Relaxed structures from a DFT study of Al on C's site at the 30° Shockley partial in C (Fd-3m)

They can include metastable forms and reference structures, such as a clean host or a free molecule. Learned potentials proposed many of the starting structures, and made any amorphous part.

The defect in the dipole's cell (AlC575, net moment 1 μB), relaxed in r2SCAN:
576
Lattice="13.4648 -12.3769 0.6472 12.7765 12.3769 -0.4994 0 0 10.0687" pbc="T T T"
C 7.854 5.914 -0.177
C 10.813 3.85 -0.057
C 16.621 4.381 -0.073
C 12.256 5.906 -0.054
C 16.61 5.913 -0.084
C 9.325 6.427 -0.111
C 18.054 6.432 -0.125
C 9.336 7.98 -0.097
C 9.402 1.782 -0.023
C 13.777 1.799 0.014
C 10.848 2.309 -0.016
C 15.214 2.319 -0.009
C 15.182 3.859 -0.042
C 12.267 4.365 -0.044
C 13.71 6.419 -0.05
C 13.718 7.959 -0.036
C 10.817 8.477 -0.05
C 15.169 8.47 -0.044
C 10.859 10.012 -0.005
C 15.193 10.009 -0.009
C 12.335 10.542 0.022
C 8.116 -0.291 0.134
C 12.4 -0.261 0.087
C 9.508 0.238 0.077
C 13.833 0.256 0.068
C 8.141 -1.851 0.207
C 18.371 -4.377 0.306
C 6.734 -3.938 0.313
C 6.734 -2.452 0.304
C 19.827 -2.305 0.344
C 5.279 -4.428 0.376
C 19.836 -3.857 0.373
C 3.851 -1.86 0.468
C 21.315 -1.83 0.511
C 21.29 -0.335 0.493
C 3.886 -0.282 0.559
C 2.506 0.25 0.621
C 25.903 -0.263 0.74
C 2.628 1.815 0.742
C 24.489 0.255 0.785
C 4.128 2.316 0.804
C 4.159 3.861 0.864
C 21.672 2.439 0.991
C 21.675 3.945 0.994
C 5.641 4.355 0.978
C 7.117 6.44 1.045
C 20.255 0.398 1.083
C 20.257 1.895 1.075
C 8.606 3.841 1.139
C 18.791 4.405 1.115
C 18.783 5.929 1.111
C 6.026 -0.435 1.202
C 7.182 1.744 1.155
C 8.638 2.294 1.187
C 17.382 2.337 1.206
C 13.004 3.852 1.225
C 17.355 3.875 1.174
C 10.069 4.363 1.178
C 14.45 4.369 1.216
C 10.06 5.911 1.166
C 14.438 5.906 1.205
C 11.526 6.421 1.198
C 15.885 6.421 1.186
C 11.537 7.964 1.214
C 15.888 7.954 1.194
C 13 8.478 1.232
C 14.582 -0.257 1.335
C 18.937 -0.224 1.331
C 11.659 0.252 1.335
C 16.015 0.265 1.309
C 11.594 1.794 1.268
C 15.954 1.808 1.252
C 13.038 2.312 1.259
C 13.035 10.022 1.273
C 14.492 10.537 1.277
C 11.747 -10.538 1.391
C 13.205 -10.025 1.388
C 13.24 -8.48 1.431
C 14.702 -7.973 1.447
C 13.235 -3.856 1.442
C 13.201 -2.316 1.409
C 10.288 -1.814 1.419
C 14.645 -1.8 1.401
C 10.228 -0.271 1.361
C 7.346 0.203 1.352
C 10.353 -7.944 1.47
C 10.355 -6.417 1.48
C 14.712 -6.429 1.466
C 11.802 -5.906 1.461
C 16.175 -5.921 1.497
C 11.789 -4.37 1.452
C 16.166 -4.372 1.487
C 8.886 -3.878 1.497
C 17.628 -3.855 1.527
C 8.861 -2.342 1.465
C 17.6 -2.304 1.48
C 19.064 -1.767 1.513
C 19.114 -6.457 1.62
C 7.454 -5.93 1.562
C 7.449 -4.412 1.558
C 6.008 -1.907 1.55
C 20.585 -4.372 1.686
C 4.556 -3.916 1.658
C 4.572 -2.392 1.672
C 22.065 -3.864 1.793
C 22.091 -2.306 1.839
C 4.737 0.213 1.794
C 23.634 -1.834 1.904
C 1.786 -0.271 1.862
C 0.369 0.259 1.895
C 23.858 -0.327 1.999
Al 22.147 0.267 2.084
C 4.864 1.765 2.059
C 22.379 2.046 2.243
C 6.385 2.246 2.304
C 6.383 3.821 2.286
C 20.955 4.432 2.298
C 7.854 5.915 2.34
C 19.519 2.394 2.37
C 19.513 3.912 2.356
C 7.857 4.352 2.357
C 16.625 4.379 2.443
C 16.612 5.912 2.432
C 9.324 6.429 2.404
C 18.057 6.432 2.39
C 9.336 7.984 2.423
C 18.152 0.288 2.541
C 9.394 1.781 2.497
C 13.781 1.799 2.529
C 18.108 1.836 2.464
C 10.846 2.307 2.502
C 15.217 2.318 2.507
C 10.811 3.849 2.46
C 15.184 3.858 2.474
C 12.267 4.365 2.473
C 12.256 5.906 2.462
C 13.711 6.42 2.467
C 13.72 7.961 2.48
C 10.814 8.481 2.475
C 15.174 8.472 2.472
C 10.852 10.019 2.523
C 15.205 10.014 2.506
C 13.912 -10.55 2.63
C 12.406 -0.261 2.602
C 16.744 -0.246 2.587
C 9.469 0.24 2.607
C 13.84 0.256 2.582
C 12.325 10.544 2.551
C 11.047 -9.967 2.683
C 15.385 -10.036 2.655
C 15.422 -8.493 2.706
C 11.087 -8.445 2.712
C 12.527 -7.947 2.701
C 12.533 -6.415 2.716
C 13.984 -5.908 2.72
C 9.616 -4.383 2.744
C 13.972 -4.369 2.711
C 11.057 -3.862 2.711
C 15.425 -3.857 2.723
C 11.026 -2.323 2.679
C 15.39 -2.315 2.684
C 8.119 -1.833 2.728
C 12.462 -1.804 2.656
C 16.837 -1.791 2.691
C 8.025 -0.3 2.662
C 16.897 -7.99 2.756
C 8.179 -6.431 2.798
C 16.908 -6.439 2.775
C 9.627 -5.913 2.755
C 18.378 -5.93 2.842
C 18.374 -4.369 2.827
C 6.715 -3.896 2.834
C 6.7 -2.352 2.825
C 5.277 -4.419 2.893
C 19.846 -3.843 2.898
C 19.839 -2.279 2.886
C 3.885 -1.859 2.982
C 3.99 -0.302 3.064
C 2.552 0.245 3.122
C 21.345 -1.79 3.152
C 25.876 -0.262 3.293
C 24.451 0.261 3.31
C 2.64 1.81 3.253
C 4.133 2.308 3.316
C 4.162 3.859 3.378
C 21.663 2.447 3.528
C 5.643 4.354 3.494
C 21.363 -0.314 3.606
C 20.192 0.425 3.605
C 20.242 1.903 3.615
C 21.669 3.949 3.552
C 18.788 4.407 3.639
C 18.782 5.93 3.63
C 7.118 6.441 3.563
C 7.16 1.737 3.682
C 8.631 2.288 3.707
C 17.377 2.338 3.73
C 8.603 3.838 3.656
C 13.004 3.852 3.741
C 17.352 3.875 3.695
C 10.068 4.361 3.695
C 14.45 4.368 3.731
C 10.06 5.909 3.683
C 14.437 5.906 3.721
C 11.526 6.42 3.715
C 15.884 6.42 3.702
C 11.538 7.962 3.732
C 15.887 7.951 3.712
C 13.002 8.476 3.748
C 18.902 -0.208 3.829
C 11.663 0.251 3.843
C 16.006 0.265 3.834
C 11.596 1.794 3.782
C 15.95 1.809 3.773
C 13.038 2.312 3.775
C 13.037 10.019 3.788
C 14.496 10.536 3.79
C 11.741 -10.535 3.902
C 13.202 -10.025 3.906
C 13.238 -8.479 3.949
C 13.2 -2.317 3.927
C 10.29 -1.814 3.93
C 14.642 -1.8 3.92
C 10.235 -0.27 3.869
C 14.577 -0.257 3.858
C 7.271 0.202 3.936
C 14.701 -7.972 3.965
C 10.351 -7.942 3.996
C 10.354 -6.416 4.003
C 14.712 -6.428 3.984
C 11.802 -5.905 3.981
C 16.175 -5.919 4.015
C 11.788 -4.37 3.971
C 16.166 -4.372 4.005
C 8.886 -3.879 4.009
C 13.234 -3.857 3.96
C 17.628 -3.851 4.045
C 8.862 -2.343 3.977
C 17.596 -2.302 4.001
C 19.053 -1.753 4.034
C 19.116 -6.456 4.137
C 7.454 -5.93 4.073
C 7.449 -4.412 4.065
C 20.591 -4.371 4.207
C 4.552 -3.919 4.179
C 4.562 -2.4 4.207
C 5.983 -1.904 4.16
C 22.076 -3.879 4.321
C 22.106 -2.336 4.39
C 23.598 -1.821 4.435
C 1.798 -0.272 4.369
C 4.659 0.219 4.377
C 0.381 0.258 4.404
C 5.97 -0.433 4.524
C 23.69 -0.254 4.566
C 4.843 1.774 4.587
C 22.255 0.295 4.69
C 22.354 1.868 4.734
C 6.377 2.257 4.824
C 6.38 3.824 4.804
C 20.953 4.442 4.825
C 19.518 2.386 4.907
C 19.511 3.915 4.885
C 7.857 4.352 4.874
C 7.855 5.913 4.857
C 16.61 5.913 4.948
C 9.328 6.423 4.923
C 18.054 6.433 4.906
C 9.341 7.972 4.941
C 9.403 1.782 5.011
C 13.776 1.799 5.047
C 18.105 1.838 4.99
C 10.849 2.308 5.017
C 15.211 2.319 5.025
C 10.813 3.849 4.977
C 15.181 3.859 4.991
C 12.268 4.365 4.989
C 16.62 4.382 4.96
C 12.256 5.905 4.979
C 13.711 6.419 4.984
C 13.719 7.959 4.997
C 10.817 8.481 4.989
C 15.169 8.469 4.989
C 10.855 10.026 5.036
C 15.193 10.009 5.025
C 13.917 -10.55 5.143
C 12.399 -0.261 5.12
C 16.746 -0.244 5.113
C 9.509 0.238 5.111
C 13.832 0.256 5.101
C 18.165 0.294 5.074
C 12.33 10.543 5.062
C 11.036 -10.017 5.195
C 15.389 -10.037 5.169
C 11.065 -8.472 5.23
C 15.424 -8.493 5.221
C 12.519 -7.965 5.219
C 12.527 -6.424 5.234
C 13.981 -5.913 5.237
C 13.97 -4.372 5.229
C 11.055 -3.86 5.229
C 15.423 -3.858 5.241
C 11.023 -2.322 5.197
C 15.387 -2.315 5.203
C 8.142 -1.852 5.241
C 12.458 -1.804 5.174
C 16.834 -1.79 5.211
C 8.116 -0.291 5.168
C 16.899 -7.991 5.271
C 8.176 -6.42 5.322
C 16.91 -6.439 5.291
C 9.625 -5.909 5.274
C 9.614 -4.379 5.262
C 18.377 -4.365 5.344
C 6.734 -3.938 5.347
C 6.734 -2.453 5.338
C 18.38 -5.929 5.358
C 5.279 -4.428 5.408
C 19.852 -3.835 5.414
C 19.849 -2.257 5.401
C 3.851 -1.86 5.501
C 3.886 -0.282 5.593
C 21.382 -1.779 5.651
C 2.506 0.25 5.656
C 25.883 -0.265 5.792
C 24.465 0.264 5.826
C 2.629 1.815 5.775
C 4.129 2.316 5.838
C 21.529 -0.212 5.948
C 4.16 3.861 5.898
C 21.667 2.4 6.038
C 5.642 4.355 6.012
C 21.68 3.924 6.051
C 18.778 5.94 6.147
C 7.119 6.439 6.078
C 6.026 -0.435 6.235
C 7.183 1.744 6.189
C 20.227 1.917 6.161
C 8.639 2.293 6.221
C 17.369 2.345 6.246
C 8.607 3.839 6.173
C 17.347 3.883 6.211
C 10.071 4.361 6.212
C 14.449 4.369 6.25
C 18.781 4.425 6.154
C 10.063 5.906 6.2
C 14.437 5.906 6.239
C 11.527 6.42 6.231
C 15.884 6.422 6.22
C 11.538 7.964 6.248
C 15.888 7.954 6.228
C 11.594 1.794 6.302
C 15.944 1.812 6.289
C 13.037 2.312 6.294
C 13.003 3.852 6.259
C 13.001 8.476 6.266
C 13.036 10.02 6.307
C 14.493 10.535 6.311
C 11.752 -10.541 6.419
C 13.208 -10.027 6.42
C 13.198 -2.317 6.444
C 14.639 -1.801 6.437
C 10.228 -0.271 6.396
C 14.572 -0.257 6.373
C 18.887 -0.209 6.359
C 7.347 0.203 6.386
C 11.659 0.252 6.369
C 15.997 0.266 6.35
C 13.239 -8.483 6.465
C 10.35 -7.953 6.509
C 14.701 -7.975 6.481
C 10.353 -6.421 6.518
C 14.711 -6.43 6.501
C 11.8 -5.909 6.497
C 16.175 -5.921 6.532
C 11.788 -4.372 6.487
C 16.165 -4.373 6.522
C 8.885 -3.876 6.533
C 13.233 -3.858 6.477
C 8.861 -2.341 6.5
C 17.594 -2.304 6.516
C 10.288 -1.813 6.454
C 19.052 -1.754 6.549
C 20.216 0.437 6.503
C 7.453 -5.924 6.6
C 7.448 -4.408 6.594
C 17.628 -3.852 6.561
C 6.008 -1.907 6.584
C 19.116 -6.456 6.654
C 20.594 -4.372 6.719
C 4.556 -3.915 6.691
C 4.572 -2.392 6.705
C 22.079 -3.881 6.83
C 4.739 0.213 6.827
C 22.113 -2.335 6.887
C 23.616 -1.826 6.949
C 1.787 -0.273 6.894
C 0.369 0.257 6.929
C 23.749 -0.259 7.067
C 22.37 0.277 7.134
C 4.864 1.764 7.093
C 22.393 1.862 7.235
C 6.385 2.246 7.338
C 6.384 3.82 7.32
C 20.958 4.433 7.331
C 19.504 2.457 7.403
C 19.501 3.945 7.394
C 7.857 4.35 7.39
C 7.855 5.911 7.373
C 9.328 6.421 7.438
C 18.054 6.439 7.426
C 9.394 1.781 7.531
C 18.096 1.851 7.501
C 10.846 2.306 7.536
C 15.212 2.321 7.544
C 10.812 3.848 7.495
C 15.181 3.86 7.51
C 12.267 4.364 7.507
C 16.62 4.384 7.479
C 12.257 5.905 7.496
C 16.609 5.916 7.467
C 13.712 6.42 7.501
C 9.34 7.968 7.453
C 13.721 7.96 7.514
C 10.816 8.479 7.506
C 15.175 8.472 7.506
C 15.207 10.013 7.54
C 12.404 -0.261 7.638
C 16.727 -0.244 7.629
C 9.469 0.24 7.642
C 13.835 0.257 7.619
C 18.121 0.285 7.575
C 13.777 1.8 7.565
C 10.854 10.023 7.555
C 12.328 10.541 7.582
C 13.914 -10.551 7.664
C 11.052 -10.013 7.707
C 15.386 -10.037 7.689
C 11.071 -8.472 7.745
C 15.423 -8.493 7.74
C 12.521 -7.964 7.735
C 13.969 -4.373 7.745
C 11.056 -3.862 7.746
C 11.025 -2.323 7.714
C 15.386 -2.316 7.719
C 12.46 -1.804 7.691
C 16.831 -1.791 7.726
C 8.024 -0.299 7.696
C 16.898 -7.991 7.789
C 8.182 -6.428 7.833
C 12.528 -6.424 7.75
C 16.909 -6.439 7.808
C 9.628 -5.912 7.789
C 13.981 -5.914 7.754
C 9.617 -4.382 7.778
C 15.422 -3.859 7.758
C 8.118 -1.832 7.763
C 18.38 -5.93 7.874
C 5.275 -4.415 7.928
C 18.377 -4.367 7.858
C 6.714 -3.892 7.869
C 19.854 -3.842 7.925
C 6.7 -2.349 7.859
C 19.856 -2.271 7.903
C 3.886 -1.859 8.015
C 21.399 -1.793 8.123
C 3.993 -0.302 8.096
C 2.556 0.244 8.154
C 20.276 0.431 8.201
C 25.878 -0.266 8.318
C 21.601 -0.227 8.314
C 2.641 1.81 8.287
C 24.462 0.261 8.351
C 4.134 2.308 8.35
C 4.162 3.858 8.412
C 21.681 2.402 8.529
C 5.643 4.353 8.527
C 20.259 1.908 8.574
C 21.687 3.925 8.557
C 7.117 6.436 8.594
C 7.16 1.737 8.717
C 8.631 2.288 8.741
C 8.603 3.837 8.691
C 17.35 3.881 8.73
C 10.068 4.36 8.73
C 18.784 4.422 8.672
C 10.061 5.907 8.718
C 18.779 5.939 8.666
C 11.527 6.418 8.748
C 15.883 6.421 8.738
C 15.886 7.952 8.748
C 18.969 -0.21 8.799
C 11.595 1.795 8.818
C 15.948 1.811 8.809
C 13.037 2.312 8.811
C 17.374 2.343 8.762
C 13.003 3.852 8.777
C 14.449 4.369 8.767
C 14.437 5.906 8.757
C 11.539 7.96 8.764
C 13.003 8.475 8.782
C 13.04 10.018 8.821
C 14.499 10.535 8.823
C 11.751 -10.543 8.939
C 13.207 -10.027 8.94
C 10.234 -0.269 8.904
C 14.575 -0.257 8.896
C 11.662 0.252 8.879
C 16.003 0.265 8.87
C 13.239 -8.483 8.983
C 10.354 -7.952 9.023
C 14.701 -7.974 8.999
C 10.355 -6.42 9.034
C 14.711 -6.43 9.018
C 11.801 -5.909 9.014
C 16.175 -5.92 9.048
C 11.788 -4.372 9.005
C 16.166 -4.372 9.038
C 8.886 -3.877 9.042
C 13.234 -3.858 8.995
C 8.862 -2.342 9.011
C 13.2 -2.317 8.962
C 17.602 -2.3 9.025
C 10.289 -1.813 8.965
C 14.642 -1.801 8.955
C 19.069 -1.758 9.048
C 7.27 0.202 8.971
C 7.453 -5.925 9.104
C 7.449 -4.409 9.098
C 17.63 -3.853 9.076
C 19.115 -6.459 9.169
C 20.588 -4.379 9.233
C 4.552 -3.918 9.215
C 4.562 -2.399 9.243
C 5.982 -1.904 9.196
C 22.073 -3.887 9.338
C 22.097 -2.352 9.381
C 1.804 -0.273 9.397
C 4.659 0.219 9.411
C 0.391 0.257 9.43
C 23.601 -1.831 9.469
C 5.97 -0.432 9.56
C 23.712 -0.264 9.589
C 22.286 0.283 9.61
C 4.843 1.774 9.622
C 22.365 1.86 9.751
C 6.38 3.824 9.839
C 20.958 4.44 9.837
C 6.377 2.258 9.858
C 19.536 2.374 9.897
C 19.52 3.909 9.898
C 7.856 4.352 9.908
C 18.122 1.835 10.009
C 16.771 -0.246 10.133
C 18.212 0.297 10.072
C 13.919 -10.55 10.178
C 11.042 -10.021 10.226
C 15.389 -10.037 10.204
C 11.023 -2.322 10.231
C 15.393 -2.314 10.235
C 12.459 -1.804 10.208
C 16.846 -1.789 10.24
C 11.067 -8.474 10.262
C 15.424 -8.494 10.256
C 12.52 -7.965 10.252
C 16.897 -7.993 10.305
C 8.178 -6.421 10.343
C 12.527 -6.424 10.267
C 16.908 -6.442 10.325
C 9.626 -5.909 10.304
C 13.982 -5.913 10.271
C 9.614 -4.38 10.295
C 13.971 -4.371 10.262
C 11.055 -3.86 10.263
C 15.426 -3.857 10.274
C 18.376 -5.934 10.391
